SCAN+rVV10 gives FeCo$_{6}$Pd$_{2}$ (space group #12) (remark: doubtful: it includes the strain energy of another functional's geometry) a formation enthalpy of -0.01 eV per atom.
DFT-PBEsol gives NaLaNiWO$_{6}$ (space group #11) a largest local spin magnetic moment μ$_{spin}$ of 1.559 Bohr magnetons.
DFT-HSE06 gives NaBaScSi$_{2}$O$_{7}$ (space group #11) a cell parameter a of 6.847 Å, a unit cell dimension b of 5.631 Å and a cell parameter along the c axis of 8.833 Å.
vdW-DF3-opt2 gives the (100) face of MgNi$_{2}$Si$_{2}$ (space group #139) (11.4 Å thick film) a D(E) averaged from about 0.2 eV below to about 0.2 eV above E$_{F}$ of 0.462 states/eV per atom.